Calculated properties

Ag₅Au₂In₅S₁₂O₄₈ (space group P2/m, No. 10) / DFT-HSE06 / formation energy from the elements: -1.25 eV per atom
Co₃RuPd₂ intermetallic (space group P2₁/m, No. 11) / DFT-r2SCAN / formation energy from the elements: 0.12 eV per atom
ordered In₀.₅Al₀.₅N (space group P1, No. 1) / r²SCAN+rVV10 / formation energy from the elements: -0.87 eV per atom
InIrB₂O₆ (space group R3̄, No. 148) / DFT-r2SCAN / formation energy from the elements: -1.93 eV per atom